Calculated properties

We ran PBEsol ΔSCF on r²SCAN+rVV10 geometries on a surface Zr atom (bonded to 6 O, and to N of the adsorbate; 1.3 Å below the adsorbate-free surface's top heavy atom) beside the adsorbed product of the step O-H* + O-Zr(NMe2)3* → (O)2Zr(NMe2)2* + HNMe2 (earlier: Zr(NMe2)4 binds at O-H and loses NMe2 as HNMe2) on hydroxylated (1̄11) surface of monoclinic ZrO₂ with 4.5 bridging OH groups per nm² (surface concentration Γ = 0.75 nm⁻²) (remark: its lab check passed, but had no case like this; the product may have lower forms; less sure for a transition metal in a compound) and found that its Zr 3d5/2 chemical shift referenced to the substrate's own Zr 3d5/2 line is -0.11 eV.